Computed values

With HSE06 ΔSCF on r²SCAN+rVV10 geometries, we obtain for a C atom (bonded to 2 H and 2 C; C-C 1.51 to 1.53 Å) of intact adsorbed BuOH on dried amorphous SiO2 surface with strained, exposed Si and a free OH density of 1.4 nm⁻² (surface concentration Γ = 0.69 nm⁻²) (remark: its lab check passed, but had no case like this; one small patch, and a learned potential made the glass; the surface is metastable, as it has a lower form) a core-level C 1s binding energy (from the vacuum level of the adsorbate-free surface, calibrated to one measured line) of 291.52 eV.